Compound	Symmetry	Theory	Result
Ba2RhNpS6	C2/m	r2SCAN	valence band effective density of states N_v at 300 K 1.2e+20 per cm³; splitting between the top valence band and the next same-spin band 0.00 eV; magnitude of the VBM offset between spin channels 0.23 eV
PbTc(PO4)2	C2/m	r2SCAN	electron density-of-states effective mass 5.1 m0; effective density of states in the conduction band at 300 K 2.8e+20 per cm³; energy separation to the next conduction band of the same spin 0.22 eV; effective mass of holes 5.2 m0; valence band DOS mass 6.8 m0; valence band effective density of states N_v at 300 K 4.5e+20 per cm³
KSi2P3	C2/c, monoclinic	r2SCAN	elastic constant C11 81.1 GPa; elastic constant C12 56.5 GPa; elastic constant C13 21.7 GPa; elastic constant C22 81.1 GPa; elastic constant C23 21.6 GPa; elastic constant C33 66.4 GPa
BaYPt2P2	P-3m1	r2SCAN	interband imaginary permittivity ε″ at 3 eV 4.4; interband imaginary permittivity ε″ at 5 eV 6.7